DFT results

| compound | space group | method | stiffness matrix element C44 [GPa] | Poisson's ratio (Voigt–Reuss–Hill average) |
|---|---|---|---|---|
| InAuTe₂ | I4̄2m | PET-MAD-S 1.6+D3(BJ) (machine-learned potential) | 6.76 | 0.302 |